Calculated properties

r²SCAN predicts that the (10-11) surface plane of Bi3Mn2 (R-3c, #167) (8.5 Å film) has a magnetic moment per atom of 1.56 μB/atom.